Crystal & Space group & System & Functional & Average phonon linewidth-to-frequency ratio at 150 K from the Boltzmann transport equation with r2SCAN+U [%] & Wave-like tunneling fraction of the lattice thermal conductivity at 150 K from the Boltzmann transport equation with r2SCAN+U [%] \\
\hline
delafossite FeCuO$_2$ & R$\bar{3}$m, no. 166 & temperature: 150 & Boltzmann equation in r²SCAN+U & 0.66 & 0.15 \\